Formula & Theory & Remark & Result \\
\hline
CdSiAs2 (110)/AlGaAs2 (112) [zincblende (110)] heterojunction, fit 3 & r²SCAN+rVV10 with dielectric-dependent hybrid r²SCAN band edges & not checked against measurements & valence-band edge of the film above that of the substrate 0.11 eV; conduction-band edge of the film above that of the substrate -0.20 eV \\
Pd2B/AlGaN2 (000-1) & r²SCAN with HSE06 band edges & this method failed its lab check & n-type barrier height 2.37 eV; p-type barrier height 1.81 eV \\
amorphous MgSnO3 on Ge & r2SCAN & a learned potential made the glass; this method failed its lab check & dielectric film density 5.040 g/cc; electronic contribution to the insulator's dielectric constant 3.548 \\
Mg (0001) bonded to ZrSi (210) & r²SCAN+rVV10 & - & ideal work of separation 1.92 J m-2; work of adhesion Wad (at most 2γ_metal) 1.33 J m-2; contact angle 0 degrees; interfacial distance 2.10 angstrom \\
SnO2 (110) on a SiC2N4 (110) substrate & r²SCAN+rVV10 & - & ideal work of separation 0.21 J m-2; closest atomic contact across the interface 2.10 angstrom; dipole potential step across the interface 2.65 eV \\
Bi3Ti on top of a-SiO2 & r²SCAN with HSE06 band edges & a learned potential made the glass; doubtful & p-type barrier height 5.175 eV \\
Ag (111) bonded to SrMoO4 (001) & r²SCAN+rVV10 & - & interfacial distance 2.44 angstrom \\
monolayer BiOI stacked on monolayer PtSe2 & HSE06 with r²SCAN's spin-orbit shift & - & calculated band gap of the bottom layer 1.741 eV; calculated band gap of the top layer 2.015 eV \\
largely disordered Sr on amorphous Al2O3 with 2 O/nm² between them & r²SCAN with HSE06 band edges & a learned potential made the glass; doubtful & p-type barrier height 5.316 eV \\
Cu2Sb on Ge(111) & r2SCAN & - & interface energy 0.36 J m-2 \\
Ga2AsP (100) [zincblende (110)]/ZnGeAs2 (110) heterojunction & r²SCAN+rVV10 & not checked against measurements & valence-band edge of the film above that of the substrate -0.26 eV; conduction-band edge of the film above that of the substrate 0.53 eV \\
Si3Ge (112) [diamond structure (110)]/CuAlSe2 (110) heterojunction & r²SCAN+rVV10 with dielectric-dependent hybrid r²SCAN band edges & not checked against measurements & valence-band edge of the film above that of the substrate 1.01 eV; conduction-band edge of the film above that of the substrate -0.75 eV \\
YF3 (010) on a TaC (100) substrate & r²SCAN+rVV10 & an idealized interface; this method failed its lab check & inverse interfacial capacitance density including ionic relaxation -1.9 m²/F; ΔEOT (relaxed ions) -0.7 angstrom \\
TaSi2/AlGaN2 (0001) & r2SCAN & - & interface energy 1.58 J m-2 \\
monolayer MoTeSe stacked on monolayer HfSe2 & HSE06 with r²SCAN's spin-orbit shift & - & calculated band gap of the bottom layer 1.132 eV; calculated band gap of the top layer 1.592 eV \\
Pm-3m ScAl3(100) on Cmcm V2B3(111) & r²SCAN+rVV10 & - & ideal work of separation 2.96 J m-2; closest atomic contact across the interface 2.08 angstrom; Φ(film) − Φ(substrate) -0.39 eV \\
Al0.25Ga0.75As/In0.375Ga0.625P on GaAs0.9375Sb0.0625(001) & HSE06 with spin–orbit coupling & - & conduction-band edge of the second layer above that of the first layer 0.051 eV; valence-band edge of the first layer above that of the second layer 0.268 eV; calculated band gap of the first layer 1.562 eV; calculated band gap of the second layer 1.881 eV \\
Cu(111) on GeO2(110) (rutile structure) & r²SCAN+rVV10 & - & interfacial distance 1.94 angstrom \\
ThN (100) on a HfO2 (010) (Pbca) substrate & r²SCAN+rVV10 & this method failed a lab check: work of separation & ideal work of separation 2.59 J m-2 \\
Pm-3m HoRh(110) on Cmcm InBr(010) & r²SCAN+rVV10 & - & closest atomic contact across the interface 2.58 angstrom; dipole potential step across the interface 0.46 eV \\
Bi (0001) bonded to Nb2O5 (110) & r²SCAN+rVV10 & - & interfacial distance 2.44 angstrom \\
AlSb/InAlSb (In fraction 0.125) on a (001) GaSb substrate & HSE06 with spin–orbit coupling & - & conduction-band edge of the second layer above that of the first layer 0.001 eV; valence-band edge of the first layer above that of the second layer -0.106 eV; calculated band gap of the first layer 1.456 eV; calculated band gap of the second layer 1.352 eV \\
MgO (100) on an Ag3PO4 (100) substrate & r²SCAN+rVV10 & - & ideal work of separation 0.96 J m-2; closest atomic contact across the interface 2.11 angstrom; dipole potential step across the interface -0.27 eV \\
PrB6 (111) on a TeO3 (0001) substrate & r²SCAN+rVV10 & this method failed a lab check: work of separation & ideal work of separation 5.57 J m-2 \\